Calculated properties

crystal & system & method & remark & result \\
\hline
Mo(C$_{6}$H$_{6}$)$_{2}$ adsorbed at the bare (001) face of monoclinic WO$_{3}$ & molecular adsorbate, areal density 0.92 nm⁻² & HSE06-D3//r2SCAN+rVV10 & not checked against measurements; the program warned about an electronic state; the gap nearly closes, so it's sensitive to the cell and method & adsorption energy (negative if bound) -2.10 eV \\
amorphous SiO2 with 4.1 OH per nm² & band of the O-H stretch of hydrogen-bonded OH bonded to Si (the higher in wavenumber of 2 such; one mode per cell) at the reacting site before the step O-H* + Hf(NEtMe)4 → O-Hf(NEtMe)3* + HNEtMe, 1.5 nm² cell & r2SCAN+rVV10 & such values missed their lab check in r2SCAN+rVV10; one small patch, and a learned potential made the glass & wave number (harmonic) 3604 cm^-1; ω$_{harm}$ (D in place of H) 2624 cm^-1 \\
second transition state in the aqueous cleavage of the Si-O bond of SiF3-OAs(OH)2 (a cluster model of arsenic-doped oxide) by HF & 3 further explicit waters, etchant at 1 mol/L, associative path; at this point: Si-O forms & ωB97M-V/SMD//B3LYP-D4 & - & Si-O WBO (bond to leaving group) 0.62; partial charge on the central Si from IAO population analysis 2.02 e; leaving-oxygen IAO charge -0.91 e; Wiberg bond index (WBI) for the incipient Si–O bond 0.08 \\
LiF (100) surface & reaction Li* + F* + Zn(C2H5)2(g) → Li(C2H5)* + ZnF(C2H5)(g) at a top Li atom (originally bonded to 5 F), 1.18 nm² surface cell & r2SCAN+rVV10 & not checked against measurements & energy of reaction for ligand uptake 2.53 eV \\
dissociation of adsorbed RuH(PF$_{3}$)$_{3}$ into adsorbed RuH(PF$_{3}$)$_{2}$ and PF$_{3}$ on the Al-terminated RuAl(100) surface & - & harmonic transition-state theory on optB88-vdW//rev-vdW-DF2 & the same calculation in rev-vdW-DF2 missed its lab check on barriers; only an estimate, as no saddle converged & log10(k$_{1}$/s⁻¹), forward step, T = 200 °C 7.0; log10(k$_{1}$/s⁻¹), forward step, T = 300 °C 8.1; log10(k$_{1}$/s⁻¹), forward step, T = 400 °C 8.9 \\
gaseous triphenylbismuth (BiPh3) & Bi atom (bonded to 3 C), single molecule in vacuum & r2SCAN on r2SCAN+rVV10 geometries & - & ground-state partial charge on Bi from Bader analysis 0.97 e; QTAIM charge of Bi in the presence of the core hole, including the hole's charge 1.16 e \\
(0001) face of AlN with three quarters of its outermost aluminum atoms bound to NH$_{2}$ and the remainder to NH$_{3}$ & surface N atom (bonded to 3 H; 2.8 Å above the adsorbate-free surface's top heavy atom) beside reacted HF (split into F (on Al) and H (on N)), at a coverage of 1.00/nm² & r2SCAN ΔSCF on r2SCAN+rVV10 geometries & its lab check passed, but had no case like this; the slab has an unscreened polarization field; other products may be lower & core-hole screening contribution to the N 1s BE shift relative to the substrate signal 2.27 eV \\
gas-phase dissociative electron attachment e⁻ + InHMeCl → InHMe + Cl⁻ & - & ωB97M-V//ωB97X-D3(BJ) & not checked against measurements & thermochemical threshold E$_{th}$(0 K) 0.71 eV \\
a-HfO$_{2}$ slab with 6.7 surface OH per nm² & reaction CH3O3S* + H* → MeSO3H at a full inhibitor layer of methanesulfonic acid (bound by MeSO3H + OH* → CH3SO3* + H2O; 4.2 per nm²), 1.19 nm² supercell & transition-state theory on r2SCAN+rVV10 & this method missed its lab check on layers' densities and losses; a higher saddle may lie on the way; one patch of a glass that a learned potential made & E$_{a}$(forward, 250 °C) in the Arrhenius rate law 1.34 eV; log₁₀(A$_{f}$/s⁻¹) at 250 °C 14.0; log10 of the first-order rate constant of the forward reaction in s⁻¹ at 250 °C 1.1 \\
reaction SiHN(C(CH3)(NCH3))(CH3)* → SiN(C(CH3)(NCH3))(CH3)* + H* on Sc/Si-terminated ScSi(010) (axes c < a < b) & - & harmonic transition-state theory on optB88-vdW//rev-vdW-DF2 & the same calculation in rev-vdW-DF2 missed its lab check on barriers; the program warned about an electronic state & log10(k$_{1}$/s⁻¹), forward step, T = 200 °C 9.4; log10(k$_{1}$/s⁻¹), forward step, T = 300 °C 10.1; log10(k$_{1}$/s⁻¹), forward step, T = 400 °C 10.6; log10 k$_{b}$ (s⁻¹ per site, unit coverages) at 300 °C 7.8 \\
Sn_n (n = 5) on O-precovered Ru(0001) (¼ ML O in hcp hollows, 2×2 periodicity) & most stable isomer not lying flat on the surface & r2SCAN+rVV10 & the slab's magnetism may be an artefact & minimum Sn-Sn interatomic distance in the cluster 2.87 Å; minimum distance to surface O atoms 2.33 Å; Q$_{Bader}$ of the cluster 1.60 e; net Hirshfeld spin moment of the cluster 0.0 Bohr magnetons; cluster–substrate binding energy excluding the relaxation of the detached cluster (positive = bound) 9.53 eV \\
gaseous GeCl2(OH2)⁻ & doublet, in loosely held pieces, anion of: aquadichlorogermanium & ωB97X-D3(BJ) & - & Hirshfeld atomic charge of Ge -0.17 e; Hirshfeld charge on each Cl atom -0.35 e; Hirshfeld atomic spin population of germanium 0.86; Hirshfeld spin population on each Cl atom 0.07 \\
gaseous CHI & name: iodomethylene & ωB97M-V//ωB97X-D3(BJ) & - & C(2p) character of the attached electron's orbital at the anion's equilibrium geometry 86 %; I(5p) character of the attached electron's orbital at the anion's equilibrium geometry 13 %; RMS orbital radius of the additional electron in the relaxed negative ion 1.6 Å \\
gas-phase dissociation thiophene → C4H3S (SMILES [c]1ccsc1) + H & - & PBE0-D3(BJ)//ωB97X-D3(BJ) & not checked against measurements & bond dissociation energy at 0 K 4.80 eV \\
amorphous InGaZnO4 of low density (4.75 g/cm³) & Ga atom (neighbours O at 1.81, 1.83 and 1.83 Å; nearest metal In at 3.02 Å; 2.05 Å from the defect) at an O vacancy (charge +1; the missing O was bonded to 2 In, 1 Ga and 1 Zn; nearest metals Ga at 2.1 Å, In at 2.1 Å, Zn at 2.6 Å, In at 2.6 Å and Zn at 3.5 Å) & LAK on r2SCAN geometries & a learned potential made the glass; this form is never the stable one in HSE06 & atomic s spin population ρ$_{s}$ in the PAW sphere 0.030 electrons; p-projected spin density integrated over the atomic PAW sphere 0.032 electrons; d-projected spin population within the atomic PAW sphere 0.013 electrons \\
transition state of the gas-phase ligand exchange Ni(CH2CHCH2)Cp + AlCl3 → Ni(CH2CHCH2)Cl + AlCpCl2 & singlet pathway, elementary step 1 of 2 & ωB97X-D3(BJ) & - & d(Al–C) for the bond formed by the reaction 2.08 Å; Mayer bond order of the Al–C bond formed in the reaction 0.73 \\